DFT results

At the harmonic transition-state theory on rev-vdW-DF2 level, the decomposition of surface-bound HCOOH to surface-bound CHOH and O on Mo(110) already carrying 6.2 O adatoms per nm² (A = 1.12 nm²) (remark: this method missed its lab check on clean surfaces' barriers; the barrier may be too high, as the path starts above the reactants' lowest state) shows a log10 of the reverse rate constant in s⁻¹ at 300 °C, per site at unit coverages of 0.2. At the harmonic transition-state theory on optB88-vdW//rev-vdW-DF2 level, splitting of SiH3OH* into co-products SiH3* and OH* on the (10-15) face of ruthenium (remark: the same calculation in rev-vdW-DF2 missed its lab check on barriers; it probably has a faster way to split; only an estimate, as no saddle converged; a reactant or product has no intact minimum) shows a log10 of the reverse rate constant in s⁻¹ at 300 °C, per site at unit coverages of 3.0. According to harmonic transition-state theory on RPBE//rev-vdW-DF2, the reaction SiH3Cl* → SiH2Cl* + H* on Si-terminated tetragonal MoSi2(112) has a log10 of the reverse rate constant in s⁻¹ at 300 °C, per site at unit coverages of 0.2 and a base-10 logarithm of the reactive sticking coefficient at 300 °C of -7.6. According to harmonic transition-state theory on RPBE//rev-vdW-DF2, loss of one Cl atom from adsorbed SiCl2I2 to the surface, forming SiClI2* and Cl*, on Si-terminated TiSi2 (C54) (111) has a log10 of the reverse rate constant in s⁻¹ at 300 °C, per site at unit coverages of -1.1 and a base-10 logarithm of the reactive sticking coefficient at 300 °C of -16.2.